DFT results

- hexagonal rubidium dichloroiodate (No. 194): r2SCAN+D4 mean electronic relative permittivity 2.443, long-wavelength refractive index (mean over directions) 1.563, birefringence (extraordinary less ordinary index) 0.423
- tetragonal Cu2Ru3AlCo2 (No. 107): DFT-PBEsol magnetic moment 0.29 μB/atom
- HfSn2S5Se (P3m1), on the lattice of HfTi2S5Se: rVV10 lowest optical phonon at the zone centre (negative if imaginary) 25.35 cm⁻¹
- chalcopyrite CuGaSe2 (I-42d): DFT-r2SCAN shear modulus (Hill average) 32.39 GPa, Young's modulus (Hill average) 84.16 GPa, elastic constant C11 96.88 GPa, elastic constant C12 55.58 GPa, elastic constant C13 56.49 GPa, elastic constant C33 97.77 GPa
- La6As3P (Cm): HISS theoretical band gap 0.00 eV
- tetragonal CuMoTi2 (No. 123): DFT-HSE06 (remark: without LO-TO splitting) highest zone-center phonon 303 cm-1
- monoclinic Pt2ZrS2Se4 (No. 12): r2SCAN+rVV10 mean distance from the Pt site to its 6 nearest neighbours 2.468 Å
- hexagonal Zn2Ca2SiGe (No. 187): PET-OMAD-S (machine-learned potential) lowest optical phonon at the zone centre (negative if imaginary) 58.89 cm⁻¹